DFT results

1. monoclinic zirconium(IV) oxide (space group P2<sub>1</sub>/c, monoclinic), interstitial N (N<sub>i</sub>), net spin 0 μB at charge +1 and 1 μB at charge 0, in a metastable form at charge +1: HSE06 hybrid DFT (remark: a lower electronic state was found; one charge is never the lowest (negative U); such energies were too low in their lab check) optical ionization energy (vertical) for electron detrapping from charge 0 4.88 eV